SevenNet-0 (machine-learned potential) predicts that a neutral Nb vacancy in full-Heusler NbFe2Al (space group Fm-3m) (32-atom cell, from the pure elements) has a formation energy of 3.76 eV.
DFT-PBEsol predicts that IrNiSi2 (space group Pmm2) (remark: without LO-TO splitting) has a highest zone-center phonon of 400 cm-1.
DFT (r2SCAN) gives V_Al× in YSc2AlN4 (space group P2/m) (vs. pure elements, 32 atoms/cell) a formation energy of 6.93 eV.
DFT-PBE gives hafnium ditelluride (space group P-3m1) a density of states within about 0.4 eV of the Fermi level of 0.273 states/eV per atom.
PET-OMAD-S+D3(BJ) (machine-learned potential) predicts that Al_Si (site 3 of 3) in 6H-silicon carbide (space group P6_3mc) (sublattice concentration 1/24) has a substitution energy of 1.60 eV.
DFT (LDA) predicts that V_Ga× (site 2 of 3) in ordered In0.25Ga0.75Te0.5S0.5 (space group P3m1) (vs. pure elements, 32 atoms/cell) (remark: doubtful: it includes the strain energy of another functional's geometry) has a formation energy of 2.30 eV.
HSEsol predicts that a PbSnSeTe(11-20) slab (space group R3m) (d_slab = 6.6 Å) has an electron affinity of 4.02 eV.
DFT (r2SCAN) gives a sheet of SnSTe (space group P3m1) (2 layers) a work function of 5.02 eV.
DFT-PBEsol predicts that a ScAuGe(10-10) slab (space group P6_3mc) (d_slab = 3.7 Å) has a work function of 4.55 eV.
HSEsol gives Al3SbP2 (space group Cc) a theoretical widest gap near the Fermi level of 1.761 eV and a theoretical gap between filled and empty levels of 1.761 eV.
revPBE gives an ordered In0.5Ga0.5P(11-20) slab (space group P3m1) (d_slab = 6.1 Å) (remark: doubtful: it includes the strain energy of another functional's geometry) a surface energy of 0.49 J/m2.
DFT-PBEsol predicts that a RuRh(11-20) slab (space group P-6m2) (d_slab = 8.1 Å) has a mean distance to the nearest neighbour of 2.563 Å, a distance between the film's outermost nuclei of 6.593 Å and a shortest distance between two atoms of 2.514 Å.